| crystal | space group | theory | result |
|---|---|---|---|
| Cu₃PSe₄(110) [Pmn2₁] with a BaAu₂O₄(100) [I4₁/a] overlayer | - | r²SCAN+rVV10 | work of separation 1.35 J/m²; shortest distance across 1.66 Å; interface dipole 0.55 eV |
| cubic Co₂FeSi | Fm3̄m | PBEsol | states at Fermi level (carriers by spin, minority) 0.80 per eV per atom |
| hexagonal LaAuSn | P6₃/mmc | r²SCAN | quadrupole coupling size (Au) 484 MHz; highest NQR line (Au) 242 MHz |
| tetragonal VCoIr₂ | P4/mmm | r²SCAN + spin-orbit coupling | orbital moments (spins along c, Co) 0.055 μB; orbital moments (spins along a, Co) 0.035 μB |